Simulation summary

Substitutional V on the Al site at a pure-screw threading dislocation (b = c) in AlN (P6_3mc) (b = [0001], line direction [0001], lowest-energy core found, one defect every 10.0 Å along the line) was studied in r2SCAN, where its nearest-neighbour distance of V in the bulk, charge state 0 equals 1.97 Å, its Löwdin atomic charge on V in the bulk (q = 0) equals 1.22 e, its Hirshfeld moment on the V atom in the bulk crystal (q = 0) equals 1.73 Bohr magnetons and its relaxation volume Ω_rel in the bulk for charge state 0 equals 3.6 Å^3.